First-principles data

| formula | system | theory | result |
|---|---|---|---|
| second intermediate in the aqueous cleavage of the Ge-O bond of Ge(OH)3-OSiH3 (a cluster model of SiGe's oxide) by water | 6 further explicit waters, in pure water, associative path; at this point: adduct | ωB97M-V/SMD//B3LYP-D4 | Wiberg bond index of the Ge–O bond to the leaving group 0.54; IAO partial charge of the central Ge 1.72 e; intrinsic atomic orbital (IAO) charge of the departing oxygen -0.99 e |
| transition state 2 of the Ge(OGeH3)2(OH)-OGeH3 + OH⁻ reaction in aqueous solution (Ge–O scission, cluster model of GeO2) | 3 further explicit waters, etchant at 1 mol/L, associative path; at this point: Ge-O breaks | ωB97M-V/SMD//B3LYP-D4 | Wiberg bond index of the Ge–O bond to the leaving group 0.15; IAO partial charge of the central Ge 1.71 e; intrinsic atomic orbital (IAO) charge of the departing oxygen -0.96 e |
| first transition state in the aqueous cleavage of the Ge-O bond of Ge(GeH3)(OH)2-OGeH3 (a cluster model of germanium's native oxide) by OH⁻ | 3 further explicit waters, etchant at 1 mol/L, associative path; at this point: Ge-O forms | ωB97M-V/SMD//B3LYP-D4 | Wiberg bond index of the Ge–O bond to the leaving group 0.69; IAO partial charge of the central Ge 1.32 e; intrinsic atomic orbital (IAO) charge of the departing oxygen -0.97 e; Wiberg index of the developing Ge···O bond 0.16 |
| the fourth intermediate in the aqueous cleavage of the Ge-O bond of GeF3-OSi(OH)3 (a cluster model of a silicate of Ge) by HF with H3O⁺ | 3 further explicit waters, etchant at 1 mol/L, its parts already together, associative path; at this point: adduct | ωB97M-V/SMD//B3LYP-D4 | Wiberg bond index of the Ge–O bond to the leaving group 0.36; IAO partial charge of the central Ge 1.86 e; intrinsic atomic orbital (IAO) charge of the departing oxygen -0.83 e |
| second transition state in the aqueous cleavage of the Ge-O bond of Ge(OH)3-OSiH3 (a cluster model of SiGe's oxide) by acid hydrolysis with H3O⁺ | 6 further explicit waters, etchant at 1 mol/L, associative path; at this point: 2 H transfers | ωB97M-V/SMD//B3LYP-D4 | Wiberg bond index of the Ge–O bond to the leaving group 0.47; IAO partial charge of the central Ge 1.74 e; intrinsic atomic orbital (IAO) charge of the departing oxygen -0.88 e |
| fourth transition state in the aqueous cleavage of the Ge-O bond of Ge(OH)F2-OSiH3 (a cluster model of SiGe's oxide) by HCl | 3 further explicit waters, etchant at 1 mol/L, its parts already together, associative path; at this point: Ge-O breaks | ωB97M-V/SMD//B3LYP-D4 | Wiberg bond index of the Ge–O bond to the leaving group 0.11; IAO partial charge of the central Ge 1.65 e; intrinsic atomic orbital (IAO) charge of the departing oxygen -0.85 e |